Simulation summary

* Sc3Rh2Ag(110) surface (space group P4/mmm), 6.8 Å slab: hybrid DFT (HSE06) (remark: doubtful: it includes the strain energy of another functional's geometry) surface energy 1.45 J m-2
* CsMgI3 (cesium magnesium iodide) (space group P6_3/mmc), (10-10) slab, 7.0 Å slab: r²SCAN+D4 (remark: doubtful: it includes the strain energy of another functional's geometry) surface energy 0.11 J m-2
* rutile-type silica(001) surface, 9.4 Å slab: BKS (force field) surface energy 4.34 J m-2; vs expt.: SiO2 (amorphous): mean surface energy = 0.26 J/m² (296 K, total surface energy, anhydrous, heat of solution)
* Y2Ni2Ga(010) surface (space group Immm), 10.6 Å slab: DFT-PBEsol surface energy 1.51 J m-2
* Ir5Pt(100) surface (space group Cmmm), 7.7 Å slab: SevenNet-0 (machine-learned potential) surface energy 2.41 J m-2
* TiPtGe2(010) surface (space group Pmc2_1), 12.9 Å slab: PET-OMat-S (machine-learned potential) surface energy 1.22 J m-2
* Mg2CuInS4(100) surface (space group I-42m), 14.0 Å slab: DFT-PBEsol surface energy 1.14 J m-2
* CaLaAgTe3(010) surface (space group P2_1/m), 10.8 Å slab: hybrid DFT (HSE06) (remark: doubtful: it includes the strain energy of another functional's geometry) surface energy 0.63 J m-2
* PtPd4Cu4 (space group I4/mmm), (110) surface, 11.4 Å film: optPBE-vdW (remark: doubtful: it includes the strain energy of another functional's geometry) surface energy 1.56 J m-2
* ordered Cs0.5Rb0.5SbS2(100) surface (space group C2), 7.9 Å slab: DFT-PBEsol surface energy 0.13 J m-2
* Au3Ag8 (space group C2/m), (100) surface, 4.4 Å film: HISS (remark: doubtful: it includes the strain energy of another functional's geometry) surface energy 0.99 J m-2
* Ta5Cr(100) surface (space group Cmmm), 9.2 Å slab: DFT-PBEsol surface energy 2.57 J m-2
* CeAgSi2(100) surface (space group Cmcm), 8.3 Å slab: PET-OMat-S (machine-learned potential) surface energy 1.25 J m-2
* ZnGeO3 (space group Pnma), (001) surface, 5.0 Å film: DFT (r2SCAN) surface energy 1.27 J m-2
* Hf2Co3Ge(10-10) surface (space group P6_3/mmc), 8.6 Å slab: hybrid DFT (HSE06) (remark: doubtful: it includes the strain energy of another functional's geometry) surface energy 2.56 J m-2
* LaRuAsO (space group P4/nmm), (100) surface, 6.1 Å film: hybrid DFT (HSE06) (remark: doubtful: it includes the strain energy of another functional's geometry) surface energy 1.47 J m-2
* LaY4P5(100) surface (space group Immm), 8.0 Å slab: r²SCAN+SOC surface energy 1.46 J m-2
* KZnSb (space group P-6m2), (11-20) surface, 6.7 Å film: r²SCAN+SOC surface energy 0.47 J m-2
* Sc3Zn7Ga2(100) surface (space group C2/m), 12.7 Å slab: MACE-MPA-0 (machine-learned potential) surface energy 1.08 J m-2
* Zr3Al2(100) surface (space group P4_2/mnm), 3.8 Å slab: DFT-PBEsol surface energy 2.05 J m-2
* HfTiNbN3(11-20) surface (space group P3m1), 7.7 Å slab: MACE-MPA-0 (machine-learned potential) surface energy 2.18 J m-2
* BaMg2Ag4Zn (space group R-3m), (11-20) surface, 11.5 Å film: r²SCAN+SOC (remark: doubtful: it includes the strain energy of another functional's geometry) surface energy 0.70 J m-2
* RbTlAu2I4(010) surface (space group I222), 12.8 Å slab: DFT (LDA) (remark: doubtful: it includes the strain energy of another functional's geometry) surface energy 0.13 J m-2
* BeZnS2(010) surface (space group Pmc2_1), 12.5 Å slab: r²SCAN+D3(BJ) (remark: doubtful: it includes the strain energy of another functional's geometry) surface energy 0.76 J m-2